CoRuS4 (P21/c, no. 14) was studied in DFT (r2SCAN), where its resistivity times mean free path along worst axis equals 276 ×10⁻¹⁶ Ω m² and its spin polarisation of current equals 100 %.